{"formula": "SiClCH3 adsorbed on Si-terminated TiSi(210) (axes b < c < a)", "xc": "rev-vdW-DF2", "remark": "this method missed its lab check", "E_form using CH4, SiH4, HCl and H2 gases as references [eV]": -1.48}
{"formula": "C2H5(ads) on (Al,Sc)-terminated Al3Sc(111) with preadsorbed Al (13.8 nm⁻²)", "case": "supercell area of 1.16 nm²", "xc": "r2SCAN+rVV10//rev-vdW-DF2", "remark": "the same calculation in rev-vdW-DF2 missed its lab check on clean surfaces", "reaction energy of formation from gaseous CH4 and gaseous H2 [eV]": 1.18, "change in adsorbate binding energy from the clean surface (positive = weakened, negative = strengthened) [eV]": 0.18}
{"formula": "an O vacancy near the interface of SiO2 on Si3N4", "case": "2.6 Å into the amorphous SiO2 from interface 2, at a site bonded to 2 Si, Fermi level at the VBM of amorphous Si3N4, against O2 molecules", "xc": "r2SCAN", "remark": "one site in one model; not checked against measurements", "ΔEf, charge state +1 [eV]": 5.19, "ΔEf, charge state 0 [eV]": 4.79}
{"formula": "Ru(CO)2 on O-precovered Ru(0001) (11.8 O/nm²)", "case": "supercell area of 1.02 nm²", "xc": "RPBE//rev-vdW-DF2", "remark": "the same calculation in rev-vdW-DF2 missed its lab check on clean surfaces", "formation energy taking Ru(s), CH4(g), H2O(g) and H2(g) as the reference states [eV]": 4.81, "change in adsorbate binding energy from the clean surface (positive = weakened, negative = strengthened) [eV]": 0.98}
{"formula": "CHOH adsorbed on Al-terminated γ-TiAl(110)", "xc": "optB88-vdW//rev-vdW-DF2", "remark": "the same calculation in rev-vdW-DF2 missed its lab check; some starts fell apart, so it may be short-lived", "reaction energy to form it from the gases CH4, H2O and H2 [eV]": 1.49}
{"formula": "Ti(CH3CH(CH3)OH)(NH) adsorbed on N/Ti-terminated TiN(100)", "xc": "rev-vdW-DF2", "remark": "this method missed its lab check", "formation energy referenced to solid Ti and gas-phase CH4, H2O, NH3 and H2 [eV]": 1.29}
{"formula": "MoH2/Mo(110)", "xc": "rev-vdW-DF2", "remark": "this method missed its lab check", "formation energy relative to Mo(s) and H2(g) [eV]": -0.13}
{"formula": "+2 charge state of the peroxide created when holes self-trap in amorphous 1:1:2 In-Ga-Zn oxide", "case": "on atoms within a few Å of an O site at the top of the valence band, originally bonded to Zn at 1.95 Å, Zn at 2.02 Å, In at 2.12 Å, In at 2.35 Å, Fermi level at the conduction band minimum, against the perfect film", "xc": "HSE06 (relaxed in HSE06)", "remark": "a learned potential made the glass; not checked against measurements, and a related check on crystals missed; one site in one model", "ΔEf (charge +2) [eV]": 3.95}
{"formula": "CH3C(CH2)CH2/NiAl(110) with mixed Al/Ni termination", "xc": "RPBE//rev-vdW-DF2", "remark": "the same calculation in rev-vdW-DF2 missed its lab check", "reaction energy of formation from gaseous CH4 and gaseous H2 [eV]": 4.63}
{"formula": "NH-precovered Ir(211) (9.1 NH per nm²) with adsorbed NH2", "case": "supercell area of 1.09 nm²", "xc": "rev-vdW-DF2", "remark": "this method missed its lab check on clean surfaces; the layer rearranges into a higher form than its reference, and a lower one may exist", "reaction energy of formation from gaseous NH3 and gaseous H2 [eV]": -0.16, "change in adsorbate binding energy from the clean surface (positive = weakened, negative = strengthened) [eV]": 1.14}
{"formula": "O interstitial near the amorphous Al2O3/amorphous InGaZnO4 interface", "case": "on the a-InGaZnO4 side, 0.5 Å from interface 1, bonds: 1 O at charge +2, 2 Ga and 1 Zn at charge -2, Fermi level at the valence band maximum of a-InGaZnO4, chemical potential from O2 molecules", "xc": "r2SCAN", "remark": "one site in one model; not checked against measurements", "ΔEf, charge state +2 [eV]": 0.38, "ΔEf, charge state +1 [eV]": 0.68, "ΔEf, charge state 0 [eV]": 1.22}
{"formula": "low-density amorphous InGaZnO4 (4.75 g/cm³) with one O atom replaced by N", "case": "n-type limit (EF at the CBM), chemical potentials set by ½N2 and ½O2, original first shell of the O site: Ga at 1.82 Å, In at 2.07 and 2.17 Å", "xc": "DD-PBE0", "remark": "a learned potential made the glass; not checked against measurements, and a related check on crystals missed; a single hole may be bound too weakly; one site in one model", "ΔEf (charge 0) [eV]": 4.69}
{"formula": "adsorbed CHCHCCH on the Si-terminated (011) facet of IrSi (axes chosen so that b < a < c)", "xc": "rev-vdW-DF2", "remark": "this method missed its lab check", "reaction energy of formation from gaseous CH4 and gaseous H2 [eV]": 4.55}
{"formula": "fluorine substituting for oxygen in amorphous indium gallium zinc oxide (In:Ga:Zn = 5:1:3)", "case": "O position with an original first shell of Ga at 1.79 Å, Zn at 1.88 Å and In at 2.10 Å, EC − EF = 0, w.r.t. ½F2 and ½O2", "xc": "DD-PBE0", "remark": "a learned potential made the glass; not checked against measurements; one site in one model; includes a lasting rearrangement of the glass", "ΔEf (charge -1) [eV]": 0.68}
{"formula": "CH3O/Cu(111)", "xc": "r2SCAN+rVV10//rev-vdW-DF2", "remark": "the same calculation in rev-vdW-DF2 missed its lab check", "reaction energy to form it from the gases CH4, H2O and H2 [eV]": 0.75}
{"formula": "Hf(N(CH3)2)3(NH3) adsorbed on Hf/N-terminated HfN(100)", "xc": "optB88-vdW//rev-vdW-DF2", "remark": "the same calculation in rev-vdW-DF2 missed its lab check; the program warned about an electronic state", "formation energy taking Hf(s), CH4(g), NH3(g) and H2(g) as the reference states [eV]": 0.72}
{"formula": "BF2/W(110)", "xc": "optB88-vdW//rev-vdW-DF2", "remark": "the same calculation in rev-vdW-DF2 missed its lab check", "reaction energy to form it from the gases HF, BH3 and H2 [eV]": -3.48}
{"formula": "interstitial molecular N2 in amorphous indium gallium oxide (In:Ga = 1:1)", "case": "site next to a void, relaxing at q = 0 to an N2 molecule with no N–metal bonds, Fermi level at the CBM, referenced to gas-phase N2", "xc": "HSE06", "remark": "a learned potential made the glass; not checked against measurements; without dispersion; one site in one model", "ΔEf (charge 0) [eV]": 1.00}
{"formula": "chlorine interstitial (Cl_i) in a-In-Ga-Zn-O with In:Ga:Zn = 1:4:1", "case": "averaged over sites, Fermi level at EC, chemical potential from ½Cl2", "xc": "HISS", "remark": "a learned potential made the glass; not checked against measurements", "ΔEf (charge -1) [eV]": -1.38}
{"formula": "Cu(CH3N(CH3)CH2C(CH3)O) adsorbed on Al-terminated θ-CuAl2(001)", "xc": "RPBE//rev-vdW-DF2", "remark": "the same calculation in rev-vdW-DF2 missed its lab check", "formation energy referenced to solid Cu and gas-phase CH4, H2O, NH3 and H2 [eV]": 5.51}
{"formula": "one H sitting in an O vacancy of amorphous In-Zn oxide having In:Zn = 1:2", "case": "mean over sites, EF = Ec, versus ½O2 and ½H2", "xc": "HISS", "remark": "a learned potential made the glass; not checked against measurements", "ΔEf (charge +1) [eV]": 3.14}
{"formula": "PF/CoSi(100) with mixed Co/Si termination", "xc": "RPBE//rev-vdW-DF2", "remark": "the same calculation in rev-vdW-DF2 missed its lab check", "reaction energy to form it from the gases HF, PH3 and H2 [eV]": -0.54}
{"formula": "SiCl2I on MnP-type RhSi(011), Si-terminated, in the b < a < c axis setting", "xc": "optB88-vdW//rev-vdW-DF2", "remark": "the same calculation in rev-vdW-DF2 missed its lab check", "E_form using HCl, SiH4, HI and H2 gases as references [eV]": -3.86}
{"formula": "In_Hf near the a-HfO2/a-InGaZn4O7 interface", "case": "1.1 Å into the amorphous HfO2 from interface 1, at a site bonded to 7 O, Fermi level at the VBM of amorphous InGaZn4O7, against tetragonal In and hcp Hf", "xc": "HISS", "remark": "one site in one model; a hybrid's energy for a metal is a doubtful reference; not checked against measurements", "ΔEf, charge state 0 [eV]": 8.51, "ΔEf, charge state -1 [eV]": 9.57}